Calculated properties

| crystal | symmetry | case | functional | remark | specific surface energy [J/m²] |
|---|---|---|---|---|---|
| Pb3 S2 Se1(0 1 0) surface | C2/c, no. 15 | slab thickness = 12.7 Å | optB86b-vdW | doubtful: it includes the strain energy of another functional's geometry | 0.54 |
| FePt5Zn4 | P4/mmm | (110) surface, 7.9 Å film | SevenNet-l3i5 (machine-learned potential) | - | 1.42 |